formula; system; method; remark; areal density of contacts between oxygen in the film and copper in the electrode [per nm²]; shortest O(film)–Cu(electrode) distance [Å]; average O(film)–Cu(electrode) bond length [Å]; areal density of contacts between titanium in the film and copper in the electrode [per nm²]; shortest Ti(film)–Cu(electrode) distance [Å]; average Ti(film)–Cu(electrode) bond length [Å]
MFM capacitor at 0 V (ferroelectric: tetragonal P4mm PbTiO3 (001), both electrodes: Cu (001)); 17 cation planes thick, ending in TiO2, fcc Cu strained to fit the film, abrupt single-domain model, at the interface that the polarization points away from; r2SCAN+rVV10; "not checked against measurements; the electrode is strained by up to 8.7%"; 13.3; 1.94; 1.94; 26.6; 2.95; 2.95